Computed values

Calculations on the reaction Hf(MeCp)2Me(OMe) → Hf(MeCp)2(OMe)* + Me* (opening one of the surface's Si-Si bonds; Hf(MeCp)2Me(OMe) = methoxo(methyl)bis(methylcyclopentadienyl)hafnium) on Si(100)-(2×1), with one H on each dimer atom (1.18 nm² cell, gas at 10 Pa) with transition-state theory on HSE06-D3(BJ)//r²SCAN+rVV10 (remark: r2SCAN+rVV10 missed its lab check on sticking probabilities; from a constrained structure, not a true saddle; with estimated vibrations) yield a log10(k/s⁻¹) from the adsorbed state at 250 °C of -0.3.
With LAK on r²SCAN geometries, we obtain for an O atom (neighbours Ga at 1.83 Å (which has 4 O), Zn at 1.87 Å (4 O), Zn at 2.05 Å (5 O), Zn at 2.24 Å (5 O); 3.67 Å from the defect) at an O vacancy holding one H (charge -1; as H on metal; the missing O was bonded to 2 In and 1 Zn; nearest metals In at 2.0 Å, In at 2.1 Å, Zn at 2.4 Å, Ga at 2.8 Å and Ga at 2.9 Å) in amorphous InGaZnO₄ (a-InGaZnO₄) (remark: such values missed their lab check; a learned potential made the glass; metals trap two of the electrons, and in HSE06 such forms are almost never as stable as charge +1; the sign means little, as η is near 1) a ¹⁷O C_Q of 1.71 MHz and an asymmetry ηQ of the quadrupole coupling tensor of 0.95.
Calculations on one HCl molecule in amorphous Si₄₆N₃₂C₂₆H₂₈ (SiCN:H, [H] = 21 at.%) with transition-state theory on PBE0-D3(BJ) on r²SCAN+rVV10 geometries (remark: not checked against measurements; the glass is a bond-switching model; may hold only below about 10^2 Pa; for the intact gas, which may also react with the glass; may be too low, as a cell with no path isn't counted; uncertain by an order of magnitude or more; a real film may be far more permeable) yield a log10 of the permeability in mol/(m s Pa) (dilute gas, 25 °C, median from one cell) of -28.4.
With HSE06-D3(BJ)//r²SCAN+rVV10, we obtain for the etch step (*Ge)2GeCl2 → the surface without it + GeCl2(g) (GeCl2 leaving; once the site has reacted with 1 Cl2) on (2×1) Ge(100) with Cl on every dimer atom, one each (1.28 nm² cell) (remark: not checked against measurements; includes the strain of a crowded layer) a ΔEr for forming the adsorbed products, before they desorb of 0.72 eV.
With optB88-vdW//rev-vdW-DF2, we obtain for the reaction SiCH3* → CH3* + Si* on Si-terminated CoSi2(111) (remark: the same calculation in rev-vdW-DF2 missed its lab check) an activation energy from the adsorbed reactant of 1.44 eV.
With transition-state theory on optB88-vdW//r²SCAN+rVV10, we obtain for the reaction aniline → NHPh* + H* (by N-H scission) on bare Ru(10-10) (0.92 nm² cell, gas at 10 Pa) (remark: r2SCAN+rVV10 missed its lab check on sticking probabilities; its electronic state is in doubt; r2SCAN+rVV10's magnetism here may be an artefact; with estimated vibrations) a log10 of the net rate per site in s⁻¹ at 150 °C, ignoring competing reactions of 3.7, a log10 of the net rate per site in s⁻¹ at 250 °C, ignoring competing reactions of 4.3, a log10 of the net rate per site in s⁻¹ at 350 °C, ignoring competing reactions of 4.3 and a log10 of the net rate per site in s⁻¹ at 450 °C, ignoring competing reactions of 4.3.
Calculations on the reaction O-H* + Ru(tmm)(CO)3 → O-Ru(CO)3(tmm·H)* (Ru(tmm)(CO)3 = tricarbonyl(trimethylenemethane)ruthenium) at a full inhibitor layer of ethanol (bound by EtOH + OH* → C2H5O* + H2O; 4.7 per nm²), less one molecule per cell, on amorphous Ta₂O₅ film surface with an areal OH density of 4.7/nm² (1.27 nm² cell, gas at 10 Pa) with transition-state theory on HSE06-D3(BJ)//r²SCAN+rVV10 (remark: not checked against measurements; one patch of a glass that a learned potential made; the slab has a lower form; with estimated vibrations) yield an Arrhenius activation energy Ea with the adsorbed state as initial state, T = 250 °C of 1.29 eV, a log10(k/s⁻¹) from the adsorbed state at 250 °C of -0.2, a log10(k_−1/s⁻¹) for the reverse step at 250 °C of 0.5 and a lg(rf / s⁻¹) per site, reverse reaction excluded, T = 250 °C of -7.8.
Calculations on interstitial H in HfZrO4 in Pc (polar orthorhombic phase, Hf and Zr in alternate (001) planes, charge 0, spin 1/2, about C1 symmetry, nucleus: O with 2 Zr at 2.12 to 2.29 Å and 2 Hf at 2.13 to 2.20 Å, 2.29 Å from the atom with the most spin) with HSE06 (remark: this charge is never the stable one) yield a smallest-magnitude principal value of the ¹⁷O hyperfine tensor of -1.38 MHz, a ¹⁷O principal hyperfine coupling constant (middle by magnitude) of -1.97 MHz, a ¹⁷O HFC principal value Aii (greatest in magnitude) of -10.9 MHz and a core-polarisation term of the isotropic ¹⁷O HFCC of 1.41 MHz.
Calculations on the elementary step *Al(CH₃CH(CH₂)CH₃)(acac) → *Al(CH₃CH(CH₂)CH₃) + *acac on the Al/Co termination of CoAl(110) (acac: acetylacetonate) with harmonic transition-state theory on rev-vdW-DF2 (remark: this method missed its lab check on barriers; the saddle has no imaginary mode on a rigid slab; DFT didn't follow the whole path) yield a log₁₀(k_−1/s⁻¹), reverse step, per site with θ = 1 for each reacting adsorbate, T = 300 °C of 10.5.
With PBE0-D3(BJ)//ωB97X-D3(BJ), we obtain for the reaction WF₂Cl₂(g) → WF₂Cl(g) + Cl(g) (remark: not checked against measurements) a 0 K bond dissociation energy of 3.72 eV.
With a collision-limit estimate on PBE0-D3(BJ) with Lindemann falloff, we obtain for the gas-phase reaction SiCl3CH2CHCH2 → CH2CHCH2 + SiCl3 (remark: not checked against measurements) a log10 of the upper-bound first-order rate constant (s⁻¹) at 300 °C under 100 Pa of N₂ of -8.8.
Calculations on 90° Shockley partials in cubic BP in F4̄3m (Burgers vector 1/6⟨112⟩, line along ⟨110⟩, glide plane (111), core structure: glide set, with the single-period reconstruction, dipole array with cores 16 Å apart) with r2SCAN (remark: not checked against measurements) yield a minimum relative change in atomic Voronoi volume at the B core, relative to bulk of -7.8 % and a most positive relative deviation of an atom's Voronoi cell volume from its bulk value at the B core of 7.9 %.